With r²SCAN, we obtain for MnScGaS4 (Pnma) a phonon free energy Fph(50 K) of 39 meV per atom, a phonon free energy Fph(100 K) of 36 meV per atom, a phonon free energy Fph(200 K) of 21 meV per atom, a phonon free energy Fph(298 K) of -4 meV per atom, a phonon free energy Fph(600 K) of -123 meV per atom and a phonon free energy Fph(1000 K) of -340 meV per atom.

With r²SCAN, we obtain for Cd4Be3Si3O12Se (P-43n) a phonon free energy Fph(50 K) of 85 meV per atom, a phonon free energy Fph(100 K) of 83 meV per atom, a phonon free energy Fph(200 K) of 74 meV per atom, a phonon free energy Fph(298 K) of 59 meV per atom, a phonon free energy Fph(600 K) of -21 meV per atom and a phonon free energy Fph(1000 K) of -178 meV per atom.

Calculations on Ta3S4 (P63/m) with r²SCAN yield a phonon free energy Fph(50 K) of 43 meV per atom, a phonon free energy Fph(100 K) of 40 meV per atom, a phonon free energy Fph(200 K) of 26 meV per atom, a phonon free energy Fph(298 K) of 3 meV per atom, a phonon free energy Fph(600 K) of -110 meV per atom and a phonon free energy Fph(1000 K) of -318 meV per atom.

Calculations on CsCl-type YMg with r²SCAN yield a phonon free energy Fph(50 K) of 27 meV per atom, a phonon free energy Fph(100 K) of 23 meV per atom, a phonon free energy Fph(200 K) of 1 meV per atom, a phonon free energy Fph(298 K) of -31 meV per atom, a phonon free energy Fph(600 K) of -174 meV per atom and a phonon free energy Fph(1000 K) of -423 meV per atom.

Calculations on Zr6FeGa2 (P-62m) with r²SCAN yield a phonon free energy Fph(50 K) of 26 meV per atom, a phonon free energy Fph(100 K) of 22 meV per atom, a phonon free energy Fph(200 K) of 1 meV per atom, a phonon free energy Fph(298 K) of -32 meV per atom, a phonon free energy Fph(600 K) of -175 meV per atom and a phonon free energy Fph(1000 K) of -425 meV per atom.

Calculations on CaPtF6 (P-31c) with r²SCAN yield a phonon free energy Fph(50 K) of 54 meV per atom, a phonon free energy Fph(100 K) of 51 meV per atom, a phonon free energy Fph(200 K) of 37 meV per atom, a phonon free energy Fph(298 K) of 15 meV per atom, a phonon free energy Fph(600 K) of -92 meV per atom and a phonon free energy Fph(1000 K) of -290 meV per atom.

Calculations on AgCuCdSiSe4 (I-4) with r²SCAN yield a phonon free energy Fph(50 K) of 27 meV per atom, a phonon free energy Fph(100 K) of 21 meV per atom, a phonon free energy Fph(200 K) of -3 meV per atom, a phonon free energy Fph(298 K) of -39 meV per atom, a phonon free energy Fph(600 K) of -191 meV per atom and a phonon free energy Fph(1000 K) of -451 meV per atom.

Calculations on CdC4N2H4Cl2 (C2/m) with r2SCAN+rVV10 yield a phonon free energy Fph(50 K) of 171 meV per atom, a phonon free energy Fph(100 K) of 169 meV per atom, a phonon free energy Fph(200 K) of 160 meV per atom, a phonon free energy Fph(298 K) of 145 meV per atom, a phonon free energy Fph(600 K) of 78 meV per atom and a phonon free energy Fph(1000 K) of -52 meV per atom.

Calculations on ScV(PO4)2 (C2/m) with r2SCAN+U yield a phonon free energy Fph(50 K) of 93 meV per atom, a phonon free energy Fph(100 K) of 93 meV per atom, a phonon free energy Fph(200 K) of 87 meV per atom, a phonon free energy Fph(298 K) of 75 meV per atom, a phonon free energy Fph(600 K) of 8 meV per atom and a phonon free energy Fph(1000 K) of -131 meV per atom.

With r2SCAN+U, we obtain for nickel sulphate (Cmcm) a phonon free energy Fph(50 K) of 95 meV per atom, a phonon free energy Fph(100 K) of 94 meV per atom, a phonon free energy Fph(200 K) of 87 meV per atom, a phonon free energy Fph(298 K) of 74 meV per atom, a phonon free energy Fph(600 K) of 5 meV per atom and a phonon free energy Fph(1000 K) of -139 meV per atom.

With r²SCAN, we obtain for potassium vanadium trioxide (Pbcm) a phonon free energy Fph(50 K) of 65 meV per atom, a phonon free energy Fph(100 K) of 62 meV per atom, a phonon free energy Fph(200 K) of 48 meV per atom, a phonon free energy Fph(298 K) of 26 meV per atom, a phonon free energy Fph(600 K) of -78 meV per atom and a phonon free energy Fph(1000 K) of -271 meV per atom.

With r2SCAN+U+rVV10, we obtain for alpha-VTeO4 a phonon free energy Fph(50 K) of 72 meV per atom, a phonon free energy Fph(100 K) of 70 meV per atom, a phonon free energy Fph(200 K) of 61 meV per atom, a phonon free energy Fph(298 K) of 44 meV per atom, a phonon free energy Fph(600 K) of -42 meV per atom and a phonon free energy Fph(1000 K) of -210 meV per atom.

With r²SCAN, we obtain for germanium disulphide (I-42d) a phonon free energy Fph(50 K) of 43 meV per atom, a phonon free energy Fph(100 K) of 40 meV per atom, a phonon free energy Fph(200 K) of 24 meV per atom, a phonon free energy Fph(298 K) of -1 meV per atom, a phonon free energy Fph(600 K) of -118 meV per atom and a phonon free energy Fph(1000 K) of -332 meV per atom.

With r²SCAN, we obtain for Hg3(AsO4)Br (P213) a phonon free energy Fph(50 K) of 46 meV per atom, a phonon free energy Fph(100 K) of 40 meV per atom, a phonon free energy Fph(200 K) of 18 meV per atom, a phonon free energy Fph(298 K) of -14 meV per atom, a phonon free energy Fph(600 K) of -149 meV per atom and a phonon free energy Fph(1000 K) of -385 meV per atom.

With r2SCAN+rVV10, we obtain for potassium trichlorocadmate (Pnma) a phonon free energy Fph(50 K) of 24 meV per atom, a phonon free energy Fph(100 K) of 19 meV per atom, a phonon free energy Fph(200 K) of -5 meV per atom, a phonon free energy Fph(298 K) of -40 meV per atom, a phonon free energy Fph(600 K) of -191 meV per atom and a phonon free energy Fph(1000 K) of -451 meV per atom.

With r²SCAN, we obtain for calcium diamide (P21/c) a phonon free energy Fph(50 K) of 193 meV per atom, a phonon free energy Fph(100 K) of 192 meV per atom, a phonon free energy Fph(200 K) of 185 meV per atom, a phonon free energy Fph(298 K) of 173 meV per atom, a phonon free energy Fph(600 K) of 108 meV per atom and a phonon free energy Fph(1000 K) of -19 meV per atom.